[LAK] rhombohedral InVO₃ (space group R3c), uniaxial strain ∥ [0001]: -1.2%: density of states within about 0.2 eV of the Fermi energy = 0.096 states/eV per atom, DOS spin polarization near E_F = 99.83 %, largest on-site spin moment = 1.835 μB
[PBEsol] SrCaTi2O6 (space group I-42m), -1.5% biaxial strain in the (001) plane (remark: doubtful): electron band mass = 0.84 m₀
[PBE] orthorhombic Ga₂AlSb₃ (space group Imm2), under uniaxial strain of +3% in the [100] direction, other dimensions fixed: softest optical mode frequency at q = 0 (negative if unstable) = 55.81 cm-1
[LDA] tetragonal CoNi₃Ge₂Si₂ (space group P4mm), uniaxial strain ∥ [001]: -0.8%: density of states within about 0.2 eV of the Fermi energy = 0.232 states/eV per atom
[SCC-DFTB (tight binding)] hcp Ag (space group P6₃/mmc), ε_biax = +1.5% in the (0001) plane: density of states within about 0.2 eV of the Fermi energy = 0.355 states/eV per atom, average Fermi velocity = 11.10 10⁵ m/s, energy relative to the unstrained structure = 3.498 meV per atom, mean in-plane normal stress in the tension-positive convention = 1.888 GPa
[LDA] rhombohedral Ag₂BiSbO₆ (space group R3): ΔH_f = -1.06 eV/atom
[PBEsol] orthorhombic ordered Sn₀.₂₅Ge₀.₇₅O₂ (space group Immm), uniaxial strain ∥ [010]: -1.2%: electron band mass = 0.21 m₀
[PBEsol] rhombohedral CdMnSe₂ (space group R-3m), ε_biax = -1.2% in the (0001) plane: unit-cell parameter a = 3.816 Å, lattice parameter c = 19.41 Å, crystal density = 6.620 g/cm³, mean nearest-neighbour (NN) spacing = 2.696 Å, d_min(Cd–first shell) = 2.815 Å, longest Cd bond length in the first coordination shell = 2.815 Å
[HSE06@PBE] trigonal InGaPAs (space group P3m1), uniaxial strain ∥ [0001]: +2.25%: calculated band-gap energy = 0.88 eV
[r2SCAN] trigonal CrMnTe₂ (space group P-3m1) (remark: doubtful: it relaxed to a cell whose proportions differ from the given one's by over 8%): calculated band-gap energy = 0.00 eV
[PBE] tetragonal YPdGaO₄ (space group I4mm): calculated band-gap energy = 0.00 eV
[GLLB-SC] tetragonal PbBaZr₂O₆ (space group P4/mmm), uniaxial strain ∥ [100]: -2%: calculated E_g (direct) = 6.029 eV
[r2SCAN] half-Heusler HfPtGe (space group F-43m): ΔH_f = -1.09 eV/atom
[PBEsol] orthorhombic Zr₃NbN₄ (space group Cmmm), +1.12% shear, axes [001] and [010] (remark: without LO-TO splitting): maximum zone-center phonon frequency (no LO-TO splitting) = 541 cm-1
[GFN1-xTB (tight binding)] trigonal ordered Ge₀.₇₅Si₀.₂₅ (space group P3m1), +3.6% shear, axes [1-100] and [0001]: softest optical mode frequency at q = 0 (negative if unstable) = 54.49 cm-1
[PBE] ZnSiO3 (space group R32), +2.4% uniaxial strain along [0001]: energy relative to the unstrained structure = 5.711 meV per atom, uniaxial stress (tension positive) = 8.652 GPa